Computed values

formula	system	method	remark	result
H-covered Si(001)-2×1	reaction Si2Cl6(g) + H* → SiCl3* + SiHCl3(g) (exchange with a surface group; the two bonds swap partners) at a surface Ge atom next to Si, 2.36 nm² cell	transition-state theory on HSE06-D3(BJ)//r²SCAN+rVV10 with a ωB97M-V cluster correction	not checked against measurements; a lower path may exist	log10 surface reaction rate constant (s⁻¹, from the adsorbed state, 800 °C) 0.3; log10 surface reaction rate constant (s⁻¹, from the adsorbed state, 1000 °C) 2.4
α-cristobalite SiO2(101) with 4.9 single Si-OH groups per nm²	reaction O-WF5* + H2O2 → O-WF4(OOH)* + HF (co-reactant's ligand exchange; following O-H* + WF6 → O-WF5* + HF; the grafted W is bonded to one O of the surface), slab model with a 1.63 nm² lateral cell	transition-state theory on r²SCAN+rVV10	this method missed its lab check on barriers; a lower path may exist; the products lie above the transition state	log10 k_ads→TS (k in s⁻¹) at 300 °C 4.4; log10 k_ads→TS (k in s⁻¹) at 400 °C 5.3
Si(100)-(2×1) slab fully H-capped at the dimers, one H per dimer atom	etch step (*Si)SiF3 + HF(g) + NH3(g) → *SiH + NH3(g) + SiF4(g) (HF breaking the last Si-Si back bond, with NH3 as the proton's relay; once the site has reacted with 2 HF), periodic surface cell, 1.18 nm² in area	transition-state theory on rev-vdW-DF2//r²SCAN+rVV10	r2SCAN+rVV10 missed its lab check on barriers; a higher saddle may lie on the way	common logarithm of the elementary-step rate constant in s⁻¹ at 25 °C, referenced to an intermediate 3.2; common logarithm of the elementary-step rate constant in s⁻¹ at 250 °C, referenced to an intermediate 7.6; common logarithm of the elementary-step rate constant in s⁻¹ at 600 °C, referenced to an intermediate 9.9